First-principles data

Formula  Space group  Functional  Modulus of rigidity (G) [GPa]  Elastic modulus (E) [GPa]
rubidium terbium selenide RbTbSe₂  R3̄m, no. 166  r2SCAN meta-GGA  25  62
intermetallic BaPb₂Bi₂  I4/mmm, no. 139  r2SCAN+rVV10  13  34
manganese iron tantalum oxide Mn₂FeTaO₆  R3, no. 146  r2SCAN+U  64  171
InGa7Bi8  F-43m  r2SCAN+rVV10  22  57